* sigma-9 (221)[1-10] symmetric tilt grain boundary in bcc Mo containing La, areal solute density 1/0.89 nm⁻²: RPBE (remark: the same calculation in r2SCAN missed its lab check) segregation energy from a substitutional site in bulk Mo (negative if bound) (most stable site) -3.19 eV